Q: What does scalar-relativistic MP2 give for an isolated pair of neutral He and Xe atoms (lowest electronic state found, head-on collision, by centre-of-mass energy) (remark: the same calculation in r2SCAN missed its lab check on noble gases' repulsion below 80 eV)?
A: The minimum approach distance at an energy of 1 eV is 2.144 angstrom, the minimum approach distance at an energy of 3 eV is 1.806 angstrom, the minimum approach distance at an energy of 10 eV is 1.405 angstrom, the minimum approach distance at an energy of 30 eV is 1.030 angstrom, the minimum approach distance at an energy of 100 eV is 0.717 angstrom and the minimum approach distance at an energy of 300 eV is 0.4856 angstrom.

Q: What does scalar-relativistic Hartree-Fock give for a pair of neutral W and Re atoms in vacuum (lowest electronic state found, head-on collision, by centre-of-mass energy) (remark: not checked against measurements)?
A: The minimum approach distance at an energy of 300 eV is 0.983 angstrom, the minimum approach distance at an energy of 1000 eV is 0.759 angstrom and the minimum approach distance at an energy of 3000 eV is 0.578 angstrom.